First-principles data

At the r2SCAN meta-GGA level, a Be-on-Ga substitution neighboring a Ga antisite on the As site in zinc blende gallium monoarsenide (charge +1, atom: Be with 3 As at 2.21 to 2.22 Å and 1 Ga at 2.79 Å, part of the defect) (remark: the ground state's spin is unsure) shows a Be Bader charge q (ground state) of 1.50 e.